First-principles data

r2SCAN+rVV10//rev-vdW-DF2 predicts that dissociation of surface-bound cyclo[CH(SiH2)CHCHCHCH] into cyclo[CH(SiH)CHCHCHCH]* and H* on Mo3Si(110) terminated by Si (remark: not checked against measurements) has a reaction energy (each species adsorbed separately) of 0.32 eV.
HSE06 predicts that a near-interfacial V_Si center in a Si4O5N2-on-Si(001) stack (5.0 Å into Si from interface 2, 4-fold Si-coordinated site) (remark: one site in one model; one charge is only metastable; a nearby site is lower; a lower state of another sort isn't counted; this method missed its lab check) has a transition level above valence band of Si (+2/0) of -0.17 eV, a transition level below conduction band of Si (+2/0) of 1.29 eV, a transition level above valence band of amorphous Si4O5N2 (+2/0) of 2.03 eV, a transition level below conduction band of amorphous Si4O5N2 (+2/0) of 3.97 eV, a transition level above valence band of Si (+1/0) of -0.20 eV and a transition level below conduction band of Si (+1/0) of 1.33 eV.
HSE06 ΔSCF on r2SCAN+rVV10 geometries gives a surface O atom (bonded to H and Al, and to B of the adsorbate; donating an H bond to O; 0.6 Å above the adsorbate-free surface's top heavy atom) beside intact adsorbed BBr3 on hydroxylated α-Al2O3(0001), with 15.3 bridging OH per nm² (coverage 0.73 per nm²) (remark: its lab check passed, but had no case like this; a bond of the surface opens) a core-level O 1s binding energy (from the vacuum level of the adsorbate-free surface, calibrated to one measured line) of 536.83 eV and a core-level O 1s binding-energy shift (relative to the substrate's own line) of 2.67 eV.
optB88-vdW//rev-vdW-DF2 gives the elementary step Hf(NH2)Cl4* → Hf(NH2)Cl3* + Cl* at the Hf/N-terminated (100) surface of HfN (remark: this method puts whole depositions too far uphill; the program warned about an electronic state) a reaction energy (each species adsorbed separately) of -0.42 eV.
r2SCAN predicts that a Zn atom (bonded to 4 O; 2.44 Å from the defect) at interstitial H (charge -1; as a hydroxyl; nearest metals Ga at 2.3 Å, Zn at 2.3 Å, Zn at 2.4 Å, Zn at 2.6 Å and Zn at 2.7 Å) in amorphous gallium-zinc oxide (1:2 Ga:Zn) (remark: such values missed their lab check; a learned potential made the glass; metals trap two of the electrons, and in HSE06 such forms are almost never as stable as charge +1; includes a lasting rearrangement of the glass; the sign means little, as η is near 1) has a quadrupole coupling C_Q of ⁶⁷Zn of -27.2 MHz and a field-gradient asymmetry η of 0.91.
transition-state theory on rev-vdW-DF2//r2SCAN+rVV10 gives trichloro(cyclopentadienyl)hafnium adsorbed on bare Cu(111) (0.88 nm² cell, gas at 10 Pa) (remark: this method missed its lab check on desorption) a log10 of the equilibrium fractional coverage by the intact molecule, ignoring reactions (250 °C) of -8.2.
LAK on r2SCAN geometries predicts that an O atom (neighbours Ga at 1.83 Å (which has 4 O), Zn at 1.90 Å (3 O), In at 2.10 Å (5 O); 2.88 Å from the defect) at an O vacancy (charge +2; the missing O was bonded to 2 Ga and 1 Zn; nearest metals Ga at 2.5 Å, Ga at 2.9 Å, Zn at 3.0 Å, Ga at 3.6 Å and In at 3.8 Å) in amorphous InGaZnO4 of low density (4.75 g/cm³) (remark: such values missed their lab check; a learned potential made the glass) has a quadrupole coupling C_Q of ¹⁷O of 5.58 MHz and a field-gradient asymmetry η of 0.57.
r2SCAN+rVV10 gives a 5-atom Ni cluster on Ru(0001) (lowest flat-lying form) (remark: the program warned about an electronic state) a shortest Ni-Ni distance within the cluster of 2.42 Å, a shortest distance to a surface Ru atom of 2.38 Å, a net Bader charge on the cluster of 0.10 e, a net Hirshfeld spin moment on the cluster of 3.6 μB and an adhesion energy against the free cluster frozen in this shape (positive if bound) of 12.53 eV.
ωB97M-V//ωB97X-D3(BJ) predicts that the gas-phase electron-impact dissociative ionization Ga(OH2) + e⁻ → Ga⁺ + H2O + 2e⁻ (remark: not checked against measurements) has a thermochemical threshold energy at 0 K of 6.09 eV.
HSE06 on r2SCAN geometries predicts that interstitial H (charge 0; as H on metal; nearest metals Zn at 1.7 Å, In at 1.9 Å, In at 2.8 Å, Zn at 2.9 Å and Zn at 3.0 Å) in amorphous indium gallium zinc oxide with an atomic ratio of In:Ga:Zn = 3:1:2 (remark: not checked against measurements; a learned potential made the glass; the structure isn't a minimum in HSE06; this form is never the stable one in HSE06) has a standard deviation of the whole ESR pattern from In, Ga and H hyperfine splittings of 20.8 mT, a standard deviation of the whole ESR pattern from In, Ga and H hyperfine splittings (without the nucleus that adds most) of 16.3 mT and a participation ratio of the spin (as a share of a cell of about 170 atoms) of 0.050.
BEEF-vdW on rev-vdW-DF2 geometries gives an ordered monolayer of the thiol C11H22S (R-SH → RS* + H*, R = undec-10-enyl, H* on a surface anion) on bare Cu2O(111) surface (areal density 4.84 nm⁻², 3-molecule supercell) (remark: not checked against measurements; a non-stoichiometric surface may be more stable; the molecules pull a cation off the surface, and may etch it) a reaction energy per molecule (from the uncoated surface and the gas, negative if favourable) of -2.02 eV.
DD-RSH-CAM gives lithium in an interstitial position (Li_{i}) in hexagonal BN (remark: a lower state may be missing; this method missed its lab check on levels) a zero phonon line (hole capture at charge 0) of 6.04 eV, a relaxation energy (hole capture at charge 0) of 0.99 eV, a mean phonon energy (hole capture at charge 0) of 115 meV, a lower bound on the Huang Rhys factor (hole capture at charge 0) of 8.6, a classical barrier to nonradiative capture (hole capture at charge 0) of 6.48 eV and an emission peak if radiative (hole capture at charge 0) of 5.05 eV.
r2SCAN predicts that tetragonal LuNi2Ge2 (No. 139) has a lattice constant a of 3.983 Å and a lattice constant c of 9.716 Å.
ωB97M-V without VV10//ωB97X-D3(BJ) gives gaseous InCl(NMe3) (name: chloro(trimethylamine)indium) a dipole moment of 5.15 D.
B3LYP-D4/C-PCM predicts that hydrolytic cleavage of the aluminum–oxygen bond of the Al2O3 model compound Al(OH)F(H2O)-OAl(OH)2(H2O) by H2O in an aqueous medium (model with 3 extra explicit waters, bond hydrolysis in pure water) (remark: this method missed its lab check; the metal has fewer neighbors than in many solids, so may react far more easily than its film; the metal may hold too few waters; ωB97M-V's barriers on metals are below measured ones; forms with a further bridge, which can be much lower, were left out) has a Gibbs energy rise at 25 °C (between the two points that set ωB97M-V's barrier) of 34.8 kJ/mol.
r2SCAN gives tungsten incorporated on the aluminum sublattice at the Σ5 (310) symmetric tilt grain boundary about [001] in CsCl-type NiAl (segregant areal density 1.29 nm^-2) (remark: not checked against measurements) a segregation energy from the same sort of site in bulk NiAl (negative if bound) (most stable site) of -0.41 eV.